crystal & symmetry & theory & asymmetry η of the gradient at K & quadrupole coupling of ³⁹K [MHz] \\
\hline
hexagonal K2CeF6 & P-62m, #189 & r²SCAN+rVV10 & 0.00 & 3.59 \\